Simulation summary

ZrTi$_2$N (space group Cmmm, No. 65) by DFT-r2SCAN -> atomic volume 15 Å³ per atom